Computed values

HSE06 on r²SCAN+rVV10 geometries gives HfO2 (polar orthorhombic Pca2₁) doped with Cd on 3.12% of the cation sublattice and charge-balanced by vacancies on 1.56% of O sites (stress-free, one Hf31CdO63 SQS, homogeneous ferroelectric reversal, oxygen shifting across the cation planes via the Pbcm phase) a calculated band gap Eg (at the transition state) of 4.34 eV.

DFT-LDA gives polar orthorhombic (Pca21) Hf0.75Zr0.25O2 with Ba on 3.12% of the cation sites and compensating vacancies on 1.56% of the O sites (stress-free, one quasi-random Hf23Zr8BaO63 cell) (remark: not checked against measurements) a calculated band gap Eg (counting any defect levels) of 3.75 eV.

HSE06 on r²SCAN+rVV10 geometries gives wz-AlN with a cation-site Sc concentration of 50% ((0001) film with εxx = εyy = -3% in the film plane, one Al24Sc24N48 SQS supercell, all dipoles reversed together via the layered hexagonal structure) a calculated band gap Eg (at the transition state) of 2.02 eV.

HSE06 on r²SCAN+rVV10 geometries predicts that the polar o-phase of HfO2 (space group Pca2_1) doped with Mo at 12.5% of cation sites and charge-balanced by vacancies on 6.25% of cation sites (0 GPa, one Hf26Mo4O64 quasirandom supercell, spatially uniform +P to −P switching, tetragonal pathway) (remark: the tetragonal structure is distorted) has a calculated band gap Eg (at the transition state) of 3.09 eV.

GGA-PBEsol gives polar orthorhombic (Pca21) Hf0.5Zr0.5O2 with Al on 6.25% of the cation sites, Si on 3.12% of the cation sites and compensating vacancies on 1.56% of the O sites (stress-free, one quasi-random Zr15Hf14Al2SiO63 cell) (remark: not checked against measurements; the polar phase is strongly distorted) a calculated band gap Eg (counting any defect levels) of 3.63 eV.

HSE06 on r²SCAN+rVV10 geometries gives La/Ga co-doped ZrO2 (3.12/3.12 cat.%, antipolar o-phase, Pbca) with 1.56% of its O sites vacant for charge balance (stress-free, Zr30LaGaO63 SQS supercell, one configuration) (remark: not checked against measurements) a calculated band gap Eg (counting any defect levels) of 5.21 eV.

HSE06 on r²SCAN+rVV10 geometries gives the tetragonal polymorph of ZrO2 (P42/nmc) with titanium replacing 6.25% of the host cations (εxx = εyy = -2% referred to the polar phase's (001) plane, this phase's own lowest-energy orientation, one SQS realization, Zr30Ti2O64) (remark: not checked against measurements) a calculated band gap Eg (counting any defect levels) of 5.18 eV.

HSE06 on r²SCAN+rVV10 geometries gives polar orthorhombic (Pca21) HfO2 with Ti on 6.25% of the cation sites ((111) film at +3% biaxial strain, one quasi-random Hf30Ti2O64 cell, uniform polarization reversal with oxygen crossing the cation planes, through Pbcm) a calculated band gap Eg (at the transition state) of 4.53 eV.